First-principles data

Calculations on V_O near the SiO2/GaN interface on the polar faces of GaN (1.2 Å into the amorphous SiO2 from interface 1, the Ga face, (0001), of GaN against SiO2, at a site bonded to 1 Ga + 1 Si) with HSE06 (remark: one site in one model; shallow levels aren't counted) yield an energetically favoured charge state with EF at the top of the GaN valence band of 2 e and a favored charge state under n-type-limit conditions, EF = EC of GaN of 0.00 e.